Calculated properties

- OsTlCl6 (space group #166): DFT-r2SCAN net magnetic moment 0.00 μB per atom